Calculated properties

crystal & symmetry & system & theory & formation energy [eV] \\
\hline
MnPt2Ni9 & P2/m & neutral Ni vacancy (site 1 of 4), 24-atom cell, from the pure elements & SevenNet-l3i5 (machine-learned potential) & 1.10 \\